According to PBE0-D3(BJ)//ωB97X-D3(BJ), the gas-phase dissociation TiCl3(NMe2) → TiCl2(NMe2) + Cl (remark: not checked against measurements) has a 0 K bond dissociation energy of 4.07 eV.
According to HSE06 on r2SCAN geometries, a Ga atom (bonded to 5 O; to 4 O without the defect; 1.94 Å from the defect) at an O vacancy (charge +2; the missing O was bonded to 1 In and 2 Ga; nearest metals In at 1.8 Å, Ga at 1.9 Å, Ga at 2.2 Å, Ga at 3.5 Å and Zn at 3.7 Å) in amorphous In-Ga-Zn oxide (In:Ga:Zn = 1:2:1) (remark: such values missed their lab check; a learned potential made the glass; includes a lasting rearrangement of the glass) has a ⁷¹Ga C_Q of 20.3 MHz.